Simulation summary

amorphous In-Ga-Zn oxide (In:Ga:Zn = 1:2:1), Zn atom (bonded to 4 O; 3.99 Å from the defect) at an O vacancy (charge 0; the missing O was bonded to 3 Ga; nearest metals Ga at 1.6 Å, Ga at 1.6 Å, Ga at 2.4 Å, Ga at 3.2 Å and Zn at 3.4 Å) by DFT-r2SCAN (remark: not checked against measurements; a learned potential made the glass; with the core hole its sign may differ) => Zn 1s XPS binding energy shift (initial-state approximation) referenced to the mean of all Zn sites in the defect-free film 0.08 eV, Zn 1s binding energy shift in the initial-state approximation, relative to the same atom without the defect 0.03 eV
amorphous In-Ga-Zn oxide (In:Ga:Zn = 4:1:1), Zn atom (bonded to 3 O; 3.61 Å from the defect) at an O vacancy (charge +2; the missing O was bonded to 2 In and 2 Zn; nearest metals In at 2.0 Å, Zn at 2.4 Å, In at 2.7 Å, Zn at 2.8 Å and In at 3.4 Å) by DFT-r2SCAN (remark: not checked against measurements; a learned potential made the glass; includes a lasting rearrangement of the glass; without the cell's charged background, about 0.2 eV higher per unit of positive charge; with the core hole its sign may differ) => Zn 1s XPS binding energy shift (initial-state approximation) referenced to the mean of all Zn sites in the defect-free film 0.73 eV, Zn 1s binding energy shift in the initial-state approximation, relative to the same atom without the defect 0.00 eV
amorphous multicomponent oxide with In, Ga and Zn cations in a mole ratio of 4:2:3, Zn atom (bonded to 4 O; 3.05 Å from the defect) at interstitial H (charge -1; as a hydroxyl; nearest metals In at 2.6 Å, In at 2.7 Å, In at 3.0 Å, Zn at 3.0 Å and In at 3.2 Å) by DFT-r2SCAN (remark: not checked against measurements; a learned potential made the glass; metals trap two of the electrons, and in HSE06 such forms are almost never as stable as charge +1; without the cell's charged background, about 0.2 eV higher per unit of positive charge; with the core hole its sign may differ) => Zn 1s XPS binding energy shift (initial-state approximation) referenced to the mean of all Zn sites in the defect-free film 0.08 eV, Zn 1s binding energy shift in the initial-state approximation, relative to the same atom without the defect -0.16 eV
amorphous multicomponent oxide with In, Ga and Zn cations in a mole ratio of 1:1:4, Zn atom (bonded to 4 O; 2.50 Å from the defect) at an O vacancy holding two H (charge +2; as one H on metal and a hydroxyl; the missing O was bonded to 1 In and 3 Zn; nearest metals Zn at 1.9 Å, Zn at 2.0 Å, Zn at 2.4 Å, In at 2.6 Å and Ga at 3.1 Å) by DFT-r2SCAN (remark: not checked against measurements; a learned potential made the glass; without the cell's charged background, about 0.2 eV higher per unit of positive charge; with the core hole its sign may differ) => Zn 1s XPS binding energy shift (initial-state approximation) referenced to the mean of all Zn sites in the defect-free film -0.21 eV, Zn 1s binding energy shift in the initial-state approximation, relative to the same atom without the defect 0.14 eV
amorphous Ga-Zn-O with Ga:Zn = 1:5, Zn atom (bonded to 4 O; 3.54 Å from the defect) at an O vacancy (charge +2; the missing O was bonded to 4 Zn; nearest metals Zn at 2.1 Å, Zn at 2.3 Å, Zn at 2.3 Å, Zn at 2.4 Å and Zn at 2.9 Å) by DFT-r2SCAN (remark: not checked against measurements; a learned potential made the glass; without the cell's charged background, about 0.2 eV higher per unit of positive charge; with the core hole its sign may differ) => Zn 1s XPS binding energy shift (initial-state approximation) referenced to the mean of all Zn sites in the defect-free film -0.04 eV, Zn 1s binding energy shift in the initial-state approximation, relative to the same atom without the defect 0.22 eV
amorphous multicomponent oxide with In, Ga and Zn cations in a mole ratio of 1:3:2, Zn atom (bonded to 4 O; to 5 O without the defect; 2.59 Å from the defect) at an O vacancy (charge 0; the missing O was bonded to 2 In, 1 Ga and 1 Zn; nearest metals In at 1.4 Å, Ga at 1.6 Å, In at 2.5 Å, Zn at 2.6 Å and Ga at 3.7 Å) by DFT-r2SCAN (remark: not checked against measurements; a learned potential made the glass; with the core hole its sign may differ) => Zn 1s XPS binding energy shift (initial-state approximation) referenced to the mean of all Zn sites in the defect-free film 0.18 eV, Zn 1s binding energy shift in the initial-state approximation, relative to the same atom without the defect 0.21 eV
amorphous In-Zn-O with In:Zn = 1:3, Zn atom (bonded to 4 O; 3.82 Å from the defect) at interstitial H (charge +1; as a hydroxyl; nearest metals Zn at 2.4 Å, Zn at 2.4 Å, Zn at 2.4 Å, In at 2.5 Å and In at 2.7 Å) by DFT-r2SCAN (remark: not checked against measurements; a learned potential made the glass; without the cell's charged background, about 0.2 eV higher per unit of positive charge; with the core hole its sign may differ) => Zn 1s XPS binding energy shift (initial-state approximation) referenced to the mean of all Zn sites in the defect-free film -0.13 eV, Zn 1s binding energy shift in the initial-state approximation, relative to the same atom without the defect 0.11 eV
amorphous InGaZnO4 (cooled at 270 K/ps), Zn atom (bonded to 4 O; to 3 O without the defect; 3.43 Å from the defect) at an O vacancy holding one H (charge -1; as H on metal; the missing O was bonded to 2 In and 1 Ga; nearest metals Zn at 1.7 Å, In at 2.0 Å, In at 2.5 Å, Zn at 3.0 Å and Ga at 3.5 Å) by DFT-r2SCAN (remark: not checked against measurements; a learned potential made the glass; it may ionize in a larger cell; metals trap two of the electrons, and in HSE06 such forms are almost never as stable as charge +1; without the cell's charged background, about 0.2 eV higher per unit of positive charge; with the core hole its sign may differ) => Zn 1s XPS binding energy shift (initial-state approximation) referenced to the mean of all Zn sites in the defect-free film -0.48 eV, Zn 1s binding energy shift in the initial-state approximation, relative to the same atom without the defect -1.18 eV